First-principles data

At the optB88-vdW on rev-vdW-DF2 geometries level, an ordered monolayer of the carboxylic acid C8H8O2 (R-COOH → RCOO* + ½ H2, R = benzyl) on pristine (110) face of NiAl (remark: this kind of calculation missed its lab check) shows a grafting density σ with the lower energy per molecule (tested at 3.46 and 4.33) of 3.46 molecules/nm². At the optB88-vdW on rev-vdW-DF2 geometries level, an ordered monolayer of the thiol C8H18S (R-SH → RS* + ½ H2, R = octyl) on bare (110)-oriented copper surface (remark: this kind of calculation missed its lab check; without the metal adatoms that real thiolates bind) shows a packing density with the lowest energy per molecule among 3.72, 4.46 and 5.58 of 5.58 molecules/nm².